{"compound": "entrance-channel complex of the gas-phase MoCl4 + CH3OH → MoH(CH3O)Cl4 oxidative addition", "system": "spin multiplicity 3", "method": "ωB97M-V//ωB97X-D3(BJ)", "remark": "not checked against measurements", "enthalpy at 298 K relative to the separated reactants [kJ/mol]": -78.5}